Calculated properties

With r²SCAN on r²SCAN+rVV10 geometries, we obtain for a surface Hf atom (bonded to 7 O; 1.8 Å below the adsorbate-free surface's top heavy atom) beside reacted EtCOOH (split into C3H5O2 (on Hf) and H (on O)) on hydroxyl-covered monoclinic HfO2(-111) with OH densities of 2.3 nm⁻² (terminal) and 2.3 nm⁻² (bridging) (adsorbate coverage of 0.76 per nm²) (remark: other products may be lower) a Bader charge of Hf (ground state) of 2.67 e and a Bader charge of Hf (with the core hole, counting its charge) of 2.81 e. Calculations on a Hf atom (in C6H19HfN4; bonded to 3 N, and to 2 O of the surface) of the adsorbed product of the step O-Hf(NEtMe)3* + N2H4 → O-Hf(NEtMe)2(NHNH2)* + HNEtMe (earlier: Hf(NEtMe)4 binds at O-H and loses NEtMe as HNEtMe) on (101) face of alpha-cristobalite SiO2 carrying 4.9 hydroxyls per square nanometre as single silanols (adsorbate coverage of 0.61 per nm²) with r²SCAN on r²SCAN+rVV10 geometries (remark: the product may have lower forms) yield a Bader charge of Hf (ground state) of 2.44 e, a Bader charge of Hf (with the core hole, counting its charge) of 2.49 e and an adsorbate's gain of Bader electrons with the core hole (which overstates the charge transfer) of 0.24.